* Y6NiSb2 (P-62m): HSE03 density of states within about 0.4 eV of the Fermi level 0.700 states/eV per atom, spin polarisation near the Fermi level -1.01 %, largest spin moment on one atom 0.411 μB
* TiTaCo2 (P4/mmm), neutral vacancy on the Ta sublattice, supercell size: 32 atoms, reference: pure elements: hybrid DFT (HSE06) (remark: doubtful: it includes the strain energy of another functional's geometry) formation energy 3.3 eV
* Zr2TaSe6 (C2/m): r²SCAN+D3(BJ) density of states within about 0.2 eV of the Fermi level 0.326 states/eV per atom
* InGa2Te2Se (Cm), sheet, 1 layer: r²SCAN+D3(BJ) ionization energy 5.3 eV
* Sc3NiAu2 (P-3m1): DFT (PBEsol) (remark: without LO-TO splitting) highest zone-center phonon frequency 241 cm-1
* magnesium germanium nitride(1 1 0) surface (I-42d), 6.6 Å thick film: rMS-RPBEl ionization energy 5.1 eV
* TlInSe (C2/m): PET-OMat-S (machine-learned potential) lowest optical phonon at the zone centre (negative if imaginary) 28.35 cm⁻¹
* BaAuO2 (P63/mmc), F-on-O substitution, substituted fraction x = 1/16: hybrid DFT (HSE06) (remark: doubtful: the cells may be in different spin or electronic states, so their differences needn't come from the stated change) density of states within about 0.4 eV of the Fermi level 0.770 states/eV per atom
* Co2PtNi(1 0 0) surface (I4/mmm), 7.2 Å thick film: DFT (r2SCAN) surface energy 2.3 J/m2
* RbTlCdSe2 (C2/m), P-on-Se substitution (3-fold site), substituted fraction x = 1/12: HISS (remark: doubtful) calculated widest gap near the Fermi level 1.192 eV
* Fe5Si(0 1 0) surface (Cmmm), 17.7 Å thick film: N12 net magnetic moment 1.5 μB/atom
* Ti5TaAl2C4 (P-3m1), neutral vacancy on the Ta sublattice, calculated in a cell of 48 atoms: DFT (r2SCAN) density of states within about 0.4 eV of the Fermi level 0.264 states/eV per atom